Calculated properties

- monoclinic RhBa$_{8}$N$_{2}$ [C2/m, no. 12]: r²SCAN+rVV10 minimum Ba–N interatomic distance 2.42 angstrom, minimum Ba–Rh interatomic distance 2.98 angstrom